* the gas-phase dissociative electron attachment e⁻ + S(OH)(OtBu) → S(OtBu) + OH⁻: r²SCAN-D4//ωB97X-D3(BJ) (remark: not checked against measurements) thermodynamic energy threshold E_thr at 0 K 1.36 eV
* Si-doped cubic SrTiO₃ (Pm-3m) with 6.25% of the Ti sites substituted (1.0×10²¹ cm⁻³), periodic charge-neutral doping, pristine r2SCAN lattice constants, SOC not included: TASK on r²SCAN geometries (remark: not checked against measurements) shift with doping of the lowest-lying state of the split conduction band minimum (CBM) 0.016 eV, fraction of conduction-band-edge spectral weight in the lowest of the split levels 85 %, doping-induced shift of the second-lowest level of the split conduction band edge 0.193 eV, spectral weight of the second-lowest CBM-derived level 11 %
* reaction Ru(Me-amd)2(CO)2* → Ru(Me-amd)2(CO)* + CO* on Ru(0001) precovered with 15.7 Zn per nm², 1.59 nm² cell, Me-amd: N,N'-dimethylacetamidinate: harmonic transition-state theory on RPBE//rev-vdW-DF2 (remark: may be too fast, as any rise to the separated fragments isn't counted) log10 of the reaction probability per incident gas molecule at 300 °C -35.5
* Si(111) with a monolayer of H (one on each outermost Si atom), etch step (*Si)SiI3 + HI(g) → *SiH + SiI4(g) (HI breaking the last Si-Si back bond; once the site has reacted with 2 HI), 1.15 nm² surface cell: rev-vdW-DF2//r²SCAN+rVV10 (remark: not checked against measurements; may include the relief of strain in an etched pit; other bonds change too) reaction energy from separated reactants to adsorbed products -0.91 eV
* SiH₄/RhSi(011) (MnP-type, b < a < c setting, Si-terminated) with 8.8 Cl/nm² preadsorbed, surface cell area 1.58 nm²: rev-vdW-DF2 (remark: this method missed its lab check on clean surfaces; it binds differently on the clean surface) change in E_ads with respect to the pristine surface (positive = less strongly bound) 0.23 eV
* Ge(110), with one H on each top Ge atom, etch step (*Ge)(*GeH)2GeH + Br(g) → (*Ge)(*GeH)2Ge• + HBr(g) (Br• taking H), 1.36 nm² cell: r²SCAN+rVV10 (remark: this method missed its lab check on barriers; a barrierless path may exist; a higher saddle may lie on the way; a lower path may exist; other bonds change too; semilocal DFT tends to lower or remove radicals' barriers; the etchant has already bound at the start; the saddle covers only part of the step; the saddle may be that of another motion) reverse activation barrier with respect to the adsorbed final state 0.45 eV
* Ga-Zn-O in the amorphous phase (Ga:Zn at. ratio 2:1), Zn atom (bonded to 4 O; 3.51 Å from the defect) at an O vacancy (charge +2; the missing O was bonded to 2 Ga and 1 Zn; nearest metals Ga at 2.3 Å, Zn at 2.3 Å, Ga at 2.4 Å, Ga at 3.1 Å and Ga at 3.4 Å): LAK on r²SCAN geometries (remark: such values missed their lab check; a learned potential made the glass) C_Q (e²qQ/h) of ⁶⁷Zn 13.0 MHz
* zinc blende AsGa (No. 216), Si–N complex (Si_Ga–N_As), lowest-energy structure taken separately for each charge: DFT (r2SCAN) (remark: the pair may not be bound) relaxation volume (charge state +1, electron reservoir at the VBM) -31.0 Å^3, defect relaxation volume in charge state +1 at E_F = E_CBM -13.2 Å^3, dE_f/dε_∥ ((001) biaxial strain, tension positive, charge state +1, E_F = E_VBM) 160 meV/%, rate of change of the formation energy with uniaxial-stress tensile strain along [110], q = +1, Fermi energy at the valence band edge, lowest value over orientations 73 meV/%, maximum strain derivative of the defect formation energy over orientations, uniaxial tension along [110], charge state +1, Fermi level at the VBM 85 meV/%
* gaseous ZrH2Cl, name: chlorodihydridozirconium: binary-encounter-Bethe (BEB) theory on G0W0 levels//ωB97X-D3(BJ) (remark: not checked against measurements; a structure keeps a stray imaginary mode) total electron-impact ionization cross section at 8 eV 0.00674 Å², total electron-impact ionization cross section at 10 eV 0.249 Å², total electron-impact ionization cross section at 12 eV 0.774 Å², total electron-impact ionization cross section at 15 eV 2.53 Å², total electron-impact ionization cross section at 20 eV 5.04 Å², total electron-impact ionization cross section at 30 eV 7.81 Å²
* C-type O₃Sc₂, N–Al complex (N_O–Al_Sc), q = +4, point group C1: DFT (r2SCAN) average N–O bond length over 2 bonds to the defect N 1.329 Å, average Al–O bond length over 3 bonds to the defect Al 1.743 Å, total spin moment m_spin 1 Bohr magnetons
* amorphous In-Ga-Zn-O (In:Ga:Zn = 5:1:3), Zn atom (neighbours O at 1.94, 1.95 and 1.97 Å; H at 1.66 Å; nearest metal Zn at 2.77 Å; 1.66 Å from the defect) at an O vacancy holding two H (charge 0; as two H on metals; the missing O was bonded to 2 In and 2 Zn; nearest metals In at 2.1 Å, Zn at 2.3 Å, In at 2.4 Å, Zn at 2.6 Å and Zn at 3.7 Å): HSE06 ΔSCF on r²SCAN geometries (remark: not checked against measurements; a learned potential made the glass) ΔBE(Zn 2p) relative to the Zn mean in the defect-free film 0.28 eV
* alpha-quartz O₂Si (No. 154), Na–Hf complex (Naᵢ–Hf_Si), net spin moment: 0 μB for charge +1, 1 μB for charge 0: DFT (r2SCAN) (remark: one charge is never the lowest (negative U); such energies were too low in their lab check) vertical photoionization energy for electron emission from charge state 0 2.29 eV, classical (Franck-Condon) emission energy for radiative hole capture at charge 0 4.32 eV
* oxidation of the Si-C bond of Si(OH)₂F-CH₃, a molecular model of low-k SiOCH, by H₂O₂ with added F⁻ ion in aqueous solution, stepwise oxidation mechanism, with 3 additional explicit waters, etchant as a preformed complex at 1 M: r²SCAN-D4/SMD//B3LYP-D4 (remark: this method missed its lab check) Gibbs energy change ΔG for forming the prereaction complex from the separated reactants at 25 °C -4.1 kJ mol⁻¹, Gibbs free energy of the first transition state (Si-O bond formation and 2 H transfers) relative to the separated reactants at 25 °C 49.1 kJ mol⁻¹, G(adduct intermediate) − G(separated reactants) at 25 °C 45.6 kJ mol⁻¹, ΔG of TS2 relative to the separated reactants (C–O formation, Si–C and O–O cleavage, H transfer, 25 °C) 88.7 kJ mol⁻¹, relative free energy of the product complex (PC) at 25 °C, with the sum of the isolated reactants set to zero -328.3 kJ mol⁻¹
* amorphous In-Ga-Zn-O (In:Ga:Zn = 3:2:1), O atom (bonded to 2 In and 1 Ga; 3.46 Å from the defect) at interstitial H (charge -1; as a hydroxyl; nearest metals Ga at 2.3 Å, In at 2.3 Å, In at 2.6 Å, In at 2.9 Å and Ga at 2.9 Å): HSE06 on r²SCAN geometries (remark: such values missed their lab check; a learned potential made the glass; it may ionize in a larger cell; metals trap two of the electrons, and in HSE06 such forms are almost never as stable as charge +1) nuclear quadrupole coupling constant C_Q of ¹⁷O 5.06 MHz
* reaction Si₃H₈* → SiH₃SiH₂* + SiH₃* on Si-terminated CoSi₂(111) precovered with 3.6 CO per nm², surface cell area 1.12 nm²: harmonic transition-state theory on r²SCAN+rVV10//rev-vdW-DF2 (remark: the same calculation in rev-vdW-DF2 missed its lab check on clean surfaces' barriers) log10 of the forward rate constant in s⁻¹ at 200 °C 2.3, log10 of the forward rate constant in s⁻¹ at 300 °C 3.9, log10 of the forward rate constant in s⁻¹ at 400 °C 5.0, log10 of the reactive sticking coefficient at 300 °C, neglecting site blocking by the layer -9.1
* heavily doped InP (F-43m) with 1.56% substitution of P by As ([As] = 3.1×10²⁰ cm⁻³), periodic doping, neutral charge state, lattice vectors held at pristine r2SCAN+rVV10 values, SOC off: TASK on r²SCAN geometries (remark: not checked against measurements) host-band free-carrier density normalised to the dopant density 0.00
* a single Co adatom at an A step (with a square microfacet) of Pt(111): DFT-PBEsol (remark: the same calculation in r2SCAN+rVV10 missed its lab check on barriers) terrace hopping barrier, upper terrace 0.227 eV, E_a for hopping along the step foot 0.849 eV, step-descent barrier by hopping, from the upper step edge 0.498 eV, saddle-point energy for hopping down the step relative to the terrace-diffusion saddle point 0.090 eV, exchange barrier for interlayer transport down the step, measured from the upper-edge site 0.385 eV, ES barrier for descent by exchange, E_saddle(step) − E_saddle(terrace) -0.023 eV
* amorphous InGaZnO₄ slab bearing 6.9 OH per square nanometer of surface, band of the Ga-O stretch of O bonded to two Ga and two Zn (one mode per cell) at the reacting site before the step O-H* + O-ZnEt* → (O)2Zn* + C2H6 (earlier: ZnEt2 binds at O-H and loses Et as C2H6), cell area 1.2 nm²: r²SCAN+rVV10 (remark: one small patch, and a learned potential made the glass) mean bond distance of the stretching bonds 1.942 Å, Cartesian interatomic force constant along the bond 7.2 eV/Å²
* freestanding (101)-oriented ZrO₂ thin film 12 cation layers thick, cut from the ferroelectric orthorhombic Pca2_1 phase, c as the polar axis, unpassivated, surface polarity assigned as cleaved: one-shot HSE06 on r²SCAN+rVV10 orbitals and geometries (remark: not checked against measurements; the film left that phase as it relaxed, and what it became depends on the search) surface excess energy per unit area relative to the parent crystal, averaged over both sides 1.555 J/m²
* polar orthorhombic Hf₀.₅Zr₀.₅O₂ (Pca2₁) with N on 3.12% of anion sites, charge-compensated by vacancies on 1.56% of O sites, biaxially strained (+2%) (111) film, one Hf₁₆Zr₁₆O₆₁N₂ special quasi-random supercell, monodomain state, direction 1 the long axis and direction 3 the polar axis, with P measured from fluorite: DFT (LDA) (remark: not checked against measurements) 33 component of the piezoelectric stress tensor e -1.16 C/m2, 31 component of the piezoelectric stress tensor e -1.53 C/m2, 32 component of the piezoelectric stress tensor e -1.47 C/m2, 15 component of the piezoelectric stress tensor e -0.24 C/m2, 24 component of the piezoelectric stress tensor e 0.71 C/m2
* Ga-Zn-O in the amorphous phase (Ga:Zn at. ratio 1:2), O atom (bonded to 1 Ga and 3 Zn; 3.27 Å from the defect) at an O vacancy holding two H (charge +2; as one H on metal and a hydroxyl; the missing O was bonded to 2 Ga and 1 Zn; nearest metals Ga at 1.9 Å, Ga at 1.9 Å, Ga at 2.9 Å, Zn at 3.0 Å and Zn at 3.3 Å): HSE06 on r²SCAN geometries (remark: such values missed their lab check; a learned potential made the glass) nuclear quadrupole coupling constant C_Q of ¹⁷O 1.56 MHz
* beta-Ga₂O₃ (No. 12), vacancy–Al complex (V_O–Al_Ga), Ga site: 6-fold O coordination, mean distance 2.00 Å, O site: 3-fold Ga coordination, mean distance 1.87 Å, net moment 1 μB (q = +1) and 0 μB (q = 0), metastable geometry for q = +1: DD-r²SCAN (remark: one charge is never the lowest (negative U); the pair isn't bound at some charges; the host also self-traps holes; such values missed their lab check) PL FWHM (0 K, hole capture, initial charge 0) 0.53 eV
* F-terminated wurtzite ZnO(101̄0) with 11.9 F/nm², ligand transfer F* + PCl3 → Cl* + PFCl2, which hands Cl to a top Zn atom (originally bonded to 4 F and 1 O), 1.34 nm² surface cell: r²SCAN+rVV10 (remark: the surface is metastable, as it has a lower form) zero-point vibrational energy correction to the barrier from the adsorbed state 0.00 eV, zero-point correction to the apparent activation barrier, measured from the separated reactants 0.02 eV, ZPE correction to the adsorption energy before reaction 0.03 eV
* [TiO(H₂O)₅]^2+ + C₂H₄O₃ <=> [Ti(C₂H₃O₃)(OH)(H₂O)₄]^2+ + H₂O (aqueous), ligand, in any protonation state: glycolate: r²SCAN-D4/SMD//B3LYP-D4 with no outer waters (remark: not checked against measurements, and ωB97M-V/SMD's mean absolute error on binding constants is 9.3 log units) log K at 25 °C 1.7
* hexagonal close-packed Ti, Pd–vacancy pair (V_Ti–Pd_Ti), in the lowest-energy configuration along its migration path: DFT (r2SCAN) (remark: a rival form or path lies close; the same calculation in PBEsol missed its lab check) relaxation volume ΔV_rel -9.5 Å^3
* amorphous Ga-Zn oxide (Ga:Zn = 5:1), O atom (bonded to 3 Ga; 2.66 Å from the defect) at an O vacancy holding one H (charge +1; as H on metal; the missing O was bonded to 3 Ga; nearest metals Ga at 1.9 Å, Ga at 2.0 Å, Ga at 2.3 Å, Ga at 3.4 Å and Ga at 3.4 Å): DFT (r2SCAN) (remark: not checked against measurements; a learned potential made the glass; without the cell's charged background, about 0.2 eV higher per unit of positive charge; with the core hole its sign may differ) initial-state O 1s core-level binding energy shift relative to the O average in the defect-free film 0.45 eV, initial-state O 1s core-level binding energy shift relative to the same atom in the defect-free structure 0.09 eV
* aqueous B(OH)₂-OSi(OH)₃ + H2O reaction (B-O cleavage, borosilicate glass cluster model), pure water, 2 explicit water molecules added, via the associative pathway: PBE0-D3(BJ)/SMD//B3LYP-D4 (remark: this method missed its lab check) relative free energy of the product complex (PC) at 25 °C, with the sum of the isolated reactants set to zero 4.4 kJ mol⁻¹
* heavily doped ZnTe (F-43m) with 3.12% substitution of Te by Cl ([Cl] = 5.6×10²⁰ cm⁻³), periodic doping, neutral charge state, lattice vectors held at pristine r2SCAN+rVV10 values, SOC off: LAK on r²SCAN geometries (remark: not checked against measurements; its carriers are neither clearly free nor bound; the conduction band edge is ill-defined) shift with doping of the lowest-lying state of the split conduction band minimum (CBM) -0.366 eV, fraction of conduction-band-edge spectral weight in the lowest of the split levels 54 %, doping-induced shift of the second-lowest level of the split conduction band edge 0.118 eV, spectral weight of the second-lowest CBM-derived level 41 %
* amorphous In-Ga-Zn-O (In:Ga:Zn = 2:3:1), Zn atom (bonded to 4 O; 3.63 Å from the defect) at interstitial H (charge -1; as H on metal; nearest metals Ga at 1.7 Å, Zn at 1.7 Å, Ga at 2.5 Å, In at 3.5 Å and In at 3.6 Å): HSE06 on r²SCAN geometries (remark: such values missed their lab check; a learned potential made the glass; usually not the lowest form at this charge; includes a lasting rearrangement of the glass) C_Q (e²qQ/h) of ⁶⁷Zn -21.8 MHz
* polar o-ZrO₂ with 6.25% of the cations replaced by Nd and 1.56% of the O sites left vacant as compensation, (001) thin film, in-plane biaxial strain +2%, one Zr₃₀Nd₂O₆₃ quasirandom supercell, homogeneous ferroelectric switching with the path passing through the tetragonal polymorph: HSE06 on r²SCAN+rVV10 geometries (remark: not checked against measurements; the band's highest image may be no saddle; the tetragonal structure is distorted) ferroelectric switching barrier 30.4 meV per formula unit
* amorphous In-Ga-Zn-O (In:Ga:Zn = 1:1:2), O atom (bonded to 2 In and 1 Ga; 3.97 Å from the defect) at interstitial H (charge +1; as a hydroxyl; nearest metals Zn at 2.3 Å, Zn at 2.4 Å, Ga at 2.8 Å, Zn at 3.1 Å and Ga at 3.2 Å): HSE06 on r²SCAN geometries (remark: such values missed their lab check; a learned potential made the glass) nuclear quadrupole coupling constant C_Q of ¹⁷O 5.41 MHz
* wurtzite AlN (P63mc), Ca on Al's site next to Zn on Al's site, charge 0, spin 1, about C1 symmetry, nucleus: Al with 4 N at 1.86 to 1.90 Å, 1.9 Å from the atom with the most spin, the lower in isotropic coupling's size of 2 such: DD-PBE0 on HSE06 geometries (remark: the isotropic part lacks core polarization) a_iso(²⁷Al) -13.3 MHz, ²⁷Al dipolar hyperfine coupling b (A_∥ = a_iso + 2b) 0.48 MHz